First-principles data

Calculations on a neutral Al vacancy in Ti2Cu3Al (P63/mmc) (36-atom cell, from the pure elements) with r2SCAN+D3(BJ)-ATM yield an E_f of 3.10 eV.
Calculations on a neutral Sn vacancy in Yb2SnGe2 (P4/mbm) (30-atom cell, from the pure elements) with PET-OMat-S (machine-learned potential) yield an E_f of 0.70 eV.
Calculations on V(In)^{×} (6-fold site) in a sheet of In3Se4 (28-atom supercell, In-rich conditions) with rev-vdW-DF2 (remark: doubtful: it includes the strain energy of another functional's geometry) yield an E_f of 1.06 eV.
With hybrid DFT (HSE06), we obtain for V(Sc)^{×} in CuScCaSe3 (P21/m, monoclinic) (pure-element reservoirs, 24-atom supercell) (remark: doubtful: it includes the strain energy of another functional's geometry) an E_f of 7.75 eV.
With DFT (r2SCAN), we obtain for V(Hf)^{×} in ordered Hf0.5Zr0.5NbSn (I4mm, tetragonal) (pure-element reservoirs, 30-atom supercell) an E_f of 2.82 eV.
Calculations on a neutral Zr vacancy in a sheet of ZrSeTe (36-atom cell, from the pure elements) with DFT (r2SCAN) yield an E_f of 5.00 eV.
With DFT (r2SCAN), we obtain for H(i)^{×} in Rh3Ge2 (P-3m1, trigonal) (30-atom supercell, Ge-rich conditions) (remark: doubtful) an E_f of 0.50 eV.
Calculations on Hf(i)^{×} in Zr12HfMg3 (P4/mmm, tetragonal) (pure-element reservoirs, 32-atom supercell) with DFT (r2SCAN) yield an E_f of 4.01 eV.
With HSE06+D3(BJ), we obtain for Cu(i)^{×} in ZnSn3Cd2O6 (Cm, monoclinic) (pure-element reservoirs, 24-atom supercell) (remark: doubtful: it includes the strain energy of another functional's geometry) an E_f of 1.69 eV.
Calculations on Ti(V)^{×} (site 4 of 4) in ordered TiV4Ge0.5Si2.5 (P1, triclinic) (pure-element reservoirs, 32-atom supercell) with DFT (r2SCAN) yield an E_f of -0.27 eV.
Calculations on a neutral Ge vacancy in Cu2MnGeSe4 (Pmn21) (32-atom cell, from the pure elements) with hybrid DFT (HSE06) (remark: doubtful: it includes the strain energy of another functional's geometry) yield an E_f of 3.85 eV.
With LAK, we obtain for Si(Ge)^{×} (site 2 of 3) in ordered Sn0.375Si0.125Ge0.5 (Amm2, orthorhombic) (pure-element reservoirs, 32-atom supercell) (remark: doubtful: it includes the strain energy of another functional's geometry) an E_f of 0.09 eV.
Calculations on Mn(Au)^{×} (site 1 of 4) in AgAu9Mn2 (P4/mmm, tetragonal) (pure-element reservoirs, 24-atom supercell) with DFT (r2SCAN) (remark: not the ground state) yield an E_f of -0.58 eV.
With DFT (LDA), we obtain for V(N)^{×} (next to 3 Ga and 1 Sc) in AlScGa3InN6 (R3, rhombohedral) (pure-element reservoirs, 24-atom supercell) (remark: doubtful: it includes the strain energy of another functional's geometry) an E_f of 3.79 eV.
With hybrid DFT (HSE06), we obtain for Ga(La)^{×} (8-fold site) in Ga4YLa3 (P4/mmm, tetragonal) (pure-element reservoirs, 32-atom supercell) (remark: doubtful: it includes the strain energy of another functional's geometry) an E_f of 1.38 eV.
With DFT (PBEsol), we obtain for V(N)^{×} in ordered Sc3.5Ga1.5N (Cmmm, orthorhombic) (pure-element reservoirs, 24-atom supercell) an E_f of 4.92 eV.